Calculations on a vacancy of O in monoclinic HfO2 in P21/c (on the O site with 4 Hf neighbours at a mean 2.20 Å, net spin 1 μB at charge +1 and 0 μB at charge 0, in a metastable form at charge +1) with r²SCAN (remark: such values missed their lab check) yield a relaxation energy (charge +1, from the geometry of charge 0) of 0.94 eV, a Huang Rhys factor (charge +1, from the geometry of charge 0) of 29, an effective phonon energy (charge +1, along the +1/0 configuration coordinate) of 26 meV, a relaxation energy (charge 0, from the geometry of charge +1) of 0.94 eV, a Huang Rhys factor (charge 0, from the geometry of charge +1) of 28 and an effective phonon energy (charge 0, along the +1/0 configuration coordinate) of 26 meV.